Computed values

At the r2SCAN+rVV10 shifted to the HSE06 gap level, ordered Cs$_{0.25}$Rb$_{0.5}$K$_{0.25}$I in P2/m shows a refractive index at long wavelengths of 1.70, an electronic permittivity of 2.90, a refractive index at 589 nm of 1.74, a birefringence at long wavelengths of 0.002, a birefringence at 589 nm of 0.002 and a Abbe number of 27.